DFT results

compound	space group	system	theory	remark	electron affinity [eV]
Bi3LiO4At2	Amm2	(110) face, film 7.9 angstroms in thickness	HISS	-	3.0
GaBNP	P3m1	(11-20) face, film 6.4 angstroms in thickness	HSE06	-	3.3
SrCsSbBr6	P312	(11-20) face, film 3.8 angstroms in thickness	HSE12	doubtful: the cells may differ in a second way, such as a distortion that only some of them made, so their differences needn't come from the stated change	3.8
B2PSb	R3m	(11-20) surface, 6.9 Å film	vdW-DF-cx	-	4.7
Zn2Ag3F8	C2/m	(110) face, film 11.1 angstroms in thickness	BEEF-vdW	-	7.4
CdHgS2	Pna21	(100) surface, 14.3 Å film	TASK	-	4.1
AlGa3PAs3	P3m1	(11-20) face, film 9.9 angstroms in thickness	PBEsol	-	4.0
α-UO3	P-3m1	(10-10) face, film 9.8 angstroms in thickness	rVV10+U	-	5.8
SrCO3	P2_1/m	(010) face, film 10.1 angstroms in thickness	PBEsol	-	1.9
Al2GaAs3	P3m1	(11-20) face, film 8.0 angstroms in thickness	PBEsol	-	4.3
Ge2Si10H3	-	atomically thin sheet	TM	-	3.9
Ga3In2N3As2	Cm	(010) face, film 5.4 angstroms in thickness	PBEsol	-	4.5
wurtzite MgS	P63mc	(11-20) surface, 14.1 Å film	HSE06	-	2.7
RhSbS	P2_13	(001) face, film 9.0 angstroms in thickness	sX-LDA	-	4.9
BaCdOS	-	(11-20) film, about 8 Å thick (on the ordered crystal's own axes)	PBEsol	-	2.5
Ti2HfSiO8	Imm2	(010) face, film 9.7 angstroms in thickness	WC	-	5.8
Ag2ClBr	I-42d	(110) face, film 8.5 angstroms in thickness	HSE06	-	4.6
ZrI2	-	Br_I (site 1 of 2) in a sheet, 1 of 24 replaced	r2SCAN+D3(BJ)-ATM	-	3.8
PdRb2F6	Fm-3m	(111) face, film 19.8 angstroms in thickness	r2SCAN	-	4.6
Zn2Cd2Se3Te	R3m	(11-20) face, film 10.5 angstroms in thickness	r2SCAN	-	4.0
SnCa2Se4	Pbam	(010) face, film 11.7 angstroms in thickness	HSEsol	-	4.3
CsBr2	I4/mmm	(110) face, film 3.4 angstroms in thickness	PBEsol	-	3.2
Mg2AgAlSe4	I-42m	(100) surface, 5.9 Å film	HSE06	-	4.2
TeAsI	P2_1/m	atomically thin sheet, 4L	r2SCAN+D3(BJ)	-	4.5